First-principles data

Task: estimate the r2SCAN+D3(BJ) result for RaMgPH in #156 (-1% (0001) biaxial strain).
Answer: lowest zone-centre optic mode frequency (negative when imaginary) 124.8 cm⁻¹, mean clamped-ion dielectric constant 6.691, direction-averaged n(0) 2.587 and optical anisotropy Δn (ne − no) -0.055

Task: estimate the PBEsol+U result for Y2In in #194.
Answer: density of states within about 0.2 eV of the Fermi energy 1.392 states/eV per atom

Task: estimate the r2SCAN result for IrCu3Al2 in #65.
Answer: volumetric mass density 9.382 g/cm^3, average nearest-neighbor distance ⟨dNN⟩ 2.552 Å, a 3.820 Å, unit-cell parameter b 10.99 Å, lattice constant c 3.684 Å and mean Ir-site bond distance (CN = 12) 2.619 Å

Q: What does r2SCAN give for Mn2NiPt9 in #164 (+1.6% (0001) biaxial strain)?
A: The density of states within about 0.4 eV of the Fermi energy is 0.829 states/eV per atom, the spin polarisation of the electronic states near the Fermi level is -9.72 %, the maximum local spin moment is 4.163 μ_B, the energy difference ΔE with respect to the unstrained lattice is 8.958 meV per atom and the average in-plane stress (tensile positive) is 5.715 GPa.

Q: What does PBEsol+DMFT give for FePtNi10 in #12 (-2.4% uniaxial deformation along [010])?
A: The largest local d moment surviving at long times in the paramagnet is 2.765 μ_B and the max. instantaneous d moment is 2.929 μ_B.

Q: What does r2SCAN give for Cs2RbTlF4 in #10?
A: The conduction-band effective mass is 0.62 m_e.

Q: What does PBEsol give for AlPt2Ga in #139?
A: The heat of formation is -0.7 eV/atom.

Task: estimate the SCAN result for Ba2TlTaO6 in #225.
Answer: calculated energy band gap 2.8 eV